[HSEsol] Sc4Zn3CdSn4 (Imm2): calculated band gap = 0.0 eV